Calculated properties

crystal; space group; case; theory; remark; result
Pt3Cu4Al; R3m; (11-20) surface, 5.4 Å film; GGA-PBEsol; -; density of states within about 0.2 eV of the Fermi energy 0.746 states/eV per atom
ScAl2Si2; P-3m1; (10-11) surface, 9.3 Å film; HSE; -; density of states within about 0.2 eV of the Fermi energy 0.304 states/eV per atom
Ca2Ru3O8 (110) surface; C2/m; 14.9 Å film; GGA-PBEsol; -; "density of states within about 0.2 eV of the Fermi energy 0.569 states/eV per atom; spin polarisation of the electronic states near the Fermi level -9.38 %; largest atomic spin magnetic moment 0.280 μ_B"
VNi2Ge; P2_1/m; -; GGA-PBEsol; -; "density of states within about 0.2 eV of the Fermi energy 0.793 states/eV per atom; shear modulus (VRH average) 42.19 GPa; E_VRH 118.2 GPa; isotropic Poisson ratio (VRH) 0.401; longitudinal sound speed in the polycrystalline material 5.512 km/s; aggregate shear-wave velocity V_S 2.239 km/s"
Zr3C2 (11-20) surface; R-3m; 9.9 Å film; v2-sregTM; -; density of states within about 0.2 eV of the Fermi energy 0.677 states/eV per atom
CaZnSn; -; (001) film, about 8 Å thick (on the ordered crystal's own axes); r²SCAN; -; density of states within about 0.2 eV of the Fermi energy 0.231 states/eV per atom
TaV2Mn3; P4/mmm; -; r2SCAN+rVV10; -; density of states within about 0.2 eV of the Fermi energy 0.262 states/eV per atom
WMoGeSi3 (010) surface; Cmcm; 11.9 Å film; r²SCAN; -; density of states within about 0.2 eV of the Fermi energy 0.325 states/eV per atom
Rh6CoPt2; -; (100) thin film, about 11 Å thick (on the ordered crystal's own axes), with Cu for the outermost Rh; GGA-PBEsol; -; "density of states within about 0.2 eV of the Fermi energy 1.496 states/eV per atom; spin polarisation of the electronic states near the Fermi level -0.98 %; largest atomic spin magnetic moment 1.763 μ_B"
WIr2Al; -; (110) film, about 10 Å thick, with Ni for the outermost Al; r²SCAN; -; density of states within about 0.2 eV of the Fermi energy 0.715 states/eV per atom
Pt2Al (100) surface; Pnma; 8.1 Å film; mBEEF; -; density of states within about 0.2 eV of the Fermi energy 0.447 states/eV per atom
niobium disulfide; P-6m2; two-dimensional structure, 3 layers; HSE06+D3(BJ); -; density of states within about 0.2 eV of the Fermi energy 0.749 states/eV per atom
U2Co2Sn; P4/mbm; -; PBEsol+SOC; doubtful; "density of states within about 0.2 eV of the Fermi energy 1.977 states/eV per atom; largest atomic spin magnetic moment 0.365 μ_B; magnitude of the largest atomic orbital magnetic moment 0.454 μ_B"
Ti5Ta; P-62m; -; HSE; -; density of states within about 0.2 eV of the Fermi energy 0.930 states/eV per atom
NiBi3 (010) surface; Pnma; 6.1 Å film; GGA-PBEsol; doubtful; density of states within about 0.2 eV of the Fermi energy 0.469 states/eV per atom
HfZrO (11-20) surface; P3m1; 4.8 Å film; r²SCAN; -; density of states within about 0.2 eV of the Fermi energy 0.738 states/eV per atom